Calculated properties

Within DFT-r2SCAN, Ag2Al13 (P-1, No. 2) is found to have a reflectance (450 nm) of 86 %, a reflectance (550 nm) of 83 %, a reflectance (633 nm) of 83 % and a reflectance (650 nm) of 83 %.